Calculated properties

crystal & symmetry & case & method & remark & result \\
\hline
Cu$_{3}$NbSe$_{2}$S$_{2}$ & Cmm2 & - & r2SCAN & - & root-mean-square displacement of Cu along one axis at 298 K 0.120 Å; root-mean-square displacement of Nb along one axis at 298 K 0.078 Å; root-mean-square displacement of Se along one axis at 298 K 0.099 Å; root-mean-square displacement of S along one axis at 298 K 0.099 Å \\
CuMn$_{2}$F$_{9}$ & P$\bar{3}$m1 & - & r2SCAN+U & has imaginary modes & wavenumber of the most imaginary phonon mode -100 1/cm \\
Bi$_{2}$MnPdO$_{6}$ & R3 & - & r2SCAN+U and HSE06 & - & electronic dielectric constant 10.7; ionic dielectric constant 30.2; n 3.27; Δn 0.108; below-gap reflectance 0.282; electronic polarizability α$_{e}$ 23.5 Å³ per formula unit \\
alumotantite (AlTaO$_{4}$) & - & - & r2SCAN & - & ε(0) 33 \\
InSe & Pnnm & - & r2SCAN+rVV10 and r2SCAN & - & effective LO phonon energy ħω_LO 22 meV \\
Tl$_{2}$SnO$_{3}$ & Pnma & - & r2SCAN & - & E_above_hull 0.0 meV/atom; cohesion energy 3.95 eV per atom; crystal density 9.10 g/cc; E$_{form}$ (SOC) -1.245 eV per atom \\
ZrRhP & Pnma & - & r2SCAN & - & directionally averaged linear thermal expansion coefficient α$_{L}$ at 1000 K 9.4 ×10⁻⁶ K⁻¹; directionally averaged linear thermal expansion coefficient α$_{L}$ at 1300 K 9.5 ×10⁻⁶ K⁻¹ \\
SrPt$_{4}$P$_{6}$ & C2/c & n-type carriers & HSE06 + spin-orbit coupling & - & thermopower at 300 K for a doping level of 1e+18 cm⁻³ -416 μV K⁻¹; thermopower at 300 K for a doping level of 1e+19 cm⁻³ -224 μV K⁻¹; thermopower at 300 K for a doping level of 1e+20 cm⁻³ -75 μV K⁻¹; thermopower at 300 K for a doping level of 1e+21 cm⁻³ -29 μV K⁻¹ \\